Calculated properties

Q: What does band alignment (HSE06, as a correction to r²SCAN+rVV10) give for zinc silicate-II(110) (remark: about 1.3 eV more on a face of like energy)?
A: The minimum band offset relative to CdTe (HSE06) is -0.10 eV and the electron injection barrier from CdTe at the most stable face (HSE06) is -0.10 eV.

Q: What does band alignment (HSE06, as a correction to r²SCAN+rVV10) give for the (010) surface of NaBiTiO4 (Pca21)?
A: The minimum band offset relative to CdTe (HSE06) is -0.20 eV, the Ev(CdTe) − Ev (HSE06, lowest-energy facet) is -0.20 eV and the electron injection barrier from CdTe at the most stable face (HSE06) is 2.49 eV.